{"formula": "a-B₀.₇Al₀.₃O₁.₅/GaN heterojunction", "xc": "r²SCAN", "remark": "a learned potential made the glass", "insulator mass density ρ [g/cm³]": 1.957, "insulator's high-frequency relative permittivity ε∞": 2.138}
{"formula": "6H SiC(101̄0)/Ba₂ZnN₂(001) [I4/mmm] interface", "xc": "r2SCAN+rVV10", "smallest cross-interface atomic separation [Å]": 1.70}
{"formula": "bismuth in platinum at 600 K", "xc": "r²SCAN", "ΔE_seg (deepest site) [eV]": -1.266, "volume increase per atom of solute in solid solution [Å^3]": 8.517}
{"formula": "interface of CaSnO₃ with PbHfO₃ on a (001) NdScO₃ substrate", "xc": "a dielectric-dependent hybrid + spin-orbit coupling", "remark": "this method failed a lab check: barrier for electrons", "electron barrier from the first layer into the second layer [eV]": -0.123}
{"formula": "BaGeF₆(011̄2) [R3̄m]/MgWO₄(110) [P2/c] heterojunction", "xc": "r2SCAN+rVV10 with HSE06 band edges", "hole barrier from the film into the substrate [eV]": -2.05, "electron barrier from the substrate into the film [eV]": 1.70}
{"formula": "a-SiO₂/mostly crystalline HfO₂ interface with a 50/50 Mo/Ta mixed-oxide layer", "xc": "r2SCAN with HSE06's opening", "remark": "a learned potential made the glass", "theoretical slab Eg [eV]": 3.256}
{"formula": "W/4H-SiC(0001) contact", "xc": "r2SCAN with HSE06 band edges", "remark": "this method failed its lab check", "barrier height ΦBn [eV]": 1.06, "barrier height ΦBp [eV]": 2.07, "measured": "W on SiC: Schottky barrier for holes 1.89 eV (p-type, CVD W); W on SiC (4H): Schottky barrier for electrons 1.17 eV ((0001) face, n-type, as-deposited contact, I-V)"}
{"formula": "Mg3Nb on amorphous SiO2", "xc": "r2SCAN with HSE06 band edges", "remark": "a learned potential made the glass; doubtful", "barrier height ΦBp [eV]": 5.837}
{"formula": "AgInSe₂(110) [I4̄2d]/CuI(110) [F4̄3m] heterojunction", "xc": "r2SCAN+rVV10 with HSE06 band edges", "remark": "not checked against measurements", "hole barrier from the film into the substrate [eV]": -0.28, "electron barrier from the substrate into the film [eV]": -1.96}
{"formula": "a-La₀.₉Al₀.₁O₀.₉₁N₀.₃₉/Si heterojunction", "xc": "r2SCAN with hybrid band edges", "remark": "a learned potential made the glass; this method failed its lab check", "electron tunneling barrier [eV]": 0.643, "hole tunneling barrier [eV]": 1.344}
{"formula": "largely disordered AgSr gate electrode on a-HfO₂, with 4.5 interfacial O atoms per nm²", "xc": "r2SCAN with HSE06 band edges", "remark": "a learned potential made the glass; doubtful", "barrier height ΦBp [eV]": 4.313}
{"formula": "I-42d CuGaSe2(110) on I-42d ZnGeP2(110)", "xc": "r2SCAN+rVV10", "remark": "not checked against measurements", "hole barrier from the film into the substrate [eV]": 0.26, "electron barrier from the substrate into the film [eV]": -0.57}